Calculated properties

When trigonal thallium ruthenium chromium oxide (TlRuCrO6) [P-31m] is calculated with r²SCAN, the mass per unit volume is 7.148 g/cc, the average distance from each atom to its closest neighbor is 1.959 Å, the lattice constant a is 5.080 Å and the cell parameter along the c axis is 9.428 Å.
When tetragonal yttrium diselenide [P4_2/mnm] is calculated with r²SCAN, the mass per unit volume is 4.391 g/cc, the average distance from each atom to its closest neighbor is 2.807 Å, the lattice constant a is 6.669 Å, the cell parameter along the c axis is 4.199 Å and the mean distance between the selenium site and the 3 closest atoms is 2.827 Å.
We ran r²SCAN on cubic NaBaHfNbO6 [F-43m] and found that its mass per unit volume is 6.523 g/cc, its average distance from each atom to its closest neighbor is 2.177 Å, its lattice constant a is 8.130 Å and its mean distance between the barium site and the 12 closest atoms is 2.875 Å.
We ran r2SCAN+D3(BJ) on trigonal hafnium platinum vanadium sulfide (HfPtVS6) [P312] and found that its mass per unit volume is 5.728 g/cc, its average distance from each atom to its closest neighbor is 2.401 Å, its lattice constant a is 5.953 Å, its cell parameter along the c axis is 5.828 Å and its mean distance between the platinum site and the 6 closest atoms is 2.406 Å.
We ran r²SCAN on orthorhombic intermetallic LaZn2In [Pmma] and found that its mass per unit volume is 7.167 g/cc, its average distance from each atom to its closest neighbor is 2.802 Å, its lattice constant a is 5.373 Å, its b lattice parameter is 4.280 Å, its cell parameter along the c axis is 7.748 Å and its min. NN distance for In is 2.860 Å.
When 1T-titanium diselenide [P-3m1] is calculated with r2SCAN+rVV10, the mass per unit volume is 5.162 g/cc, the average distance from each atom to its closest neighbor is 2.552 Å, the lattice constant a is 3.546 Å, the cell parameter along the c axis is 6.081 Å and the min. NN distance for Ti is 2.552 Å. Experiment gives it a density of 5.26 g/cm³ (hexagonal) and a = 3.535 Å (CdI2 type).
We ran r²SCAN on trigonal Hg6STe5 [P3m1] and found that its mass per unit volume is 7.622 g/cc, its average distance from each atom to its closest neighbor is 2.779 Å, its lattice constant a is 4.576 Å, its cell parameter along the c axis is 22.51 Å and its mean distance between the mercury site and the 4 closest atoms is 2.809 Å.
We ran PBEsol on SnZn3 [Pm-3m] and found that its mass per unit volume is 7.501 g/cc, its average distance from each atom to its closest neighbor is 2.910 Å, its lattice constant a is 4.115 Å and its mean distance between the zinc site and the 12 closest atoms is 2.910 Å.